First-principles data

1. O4RuZr (space group I41md): SevenNet-0 (machine-learned potential) volume per atom 12 Å3/atom
2. Ag4Al (space group R-3m): LDA electronic density of states near the Fermi level (within about 0.4 eV) 0.289 states/eV per atom
3. CoCu (space group P-6m2): PBEsol net magnetic moment μ 0.8 μ_B/atom
4. AlCTi2 MAX phase, boron at the carbon position, sublattice concentration 1/8: AM05 electronic density of states near the Fermi level (within about 0.4 eV) 0.412 states/eV per atom
5. AlHgInSe4 (space group C2): PBE+D3 (remark: doubtful: it includes the strain energy of another functional's geometry) enthalpy of mixing ΔH_mix from the I-4 end members HgIn2Se4 and HgAl2Se4 1.305 meV per atom
6. PtSe2, neutral Pt vacancy in a sheet, 36-atom cell, Pt-rich: r2SCAN (remark: doubtful: it includes the strain energy of another functional's geometry) E_form 3.7 eV
7. delta-Al3Pd2 (space group P-3m1), neutral aluminum vacancy (11-fold site), 30-site supercell, μ_Pd at the Pd-rich limit: LDA (remark: doubtful: it includes the strain energy of another functional's geometry) E_form 1.4 eV
8. Ba2O6TiZr (space group P4/mmm): PBEsol isotropic shear modulus μ (Hill approximation) 106.3 GPa, polycrystalline Young's modulus (Hill) 264.1 GPa, elastic constant C11 313.5 GPa, elastic constant C12 107.4 GPa, elastic constant C13 94.20 GPa, elastic constant C33 318.7 GPa